First-principles data

Br2I2Ir (space group P-1) by r2SCAN+rVV10 → atomic volume 32.6 Å^3/atom